1. Mg2Cd2Se3Te in P3m1, biaxially strained by +3.6% in the (0001) plane: GGA-PBE lattice parameter along the a axis 4.564 Å, lattice parameter c 13.88 Å, crystal density 4.232 g/cm^3, average distance from each atom to its closest neighbor 2.666 Å, shortest Te nearest-neighbour distance 2.801 Å, d_max from Te to its first coordination shell 2.878 Å
2. PdPtTe2 in R3m: rev-vdW-DF2 lattice parameter along the a axis 4.017 Å, lattice parameter c 19.84 Å, crystal density 10.00 g/cm^3, average distance from each atom to its closest neighbor 2.639 Å
3. GaAlN2 in R3m, biaxially strained by +1% in the (0001) plane: GGA-PBE lattice parameter along the a axis 3.196 Å, lattice parameter c 15.45 Å, crystal density 4.548 g/cm^3, average distance from each atom to its closest neighbor 1.926 Å, shortest Ga nearest-neighbour distance 1.966 Å, d_max from Ga to its first coordination shell 1.983 Å
4. YNbO4 in P2/c, starting from the P2/c structure: GGA-PBEsol lattice parameter along the a axis 5.090 Å, b 5.395 Å, lattice parameter c 5.281 Å, crystal density 5.662 g/cm^3, average distance from each atom to its closest neighbor 1.967 Å, β angle of the conventional unit cell 96.11 deg [experiment: YNbO4 (C2/c): density 5.52 g/cm³]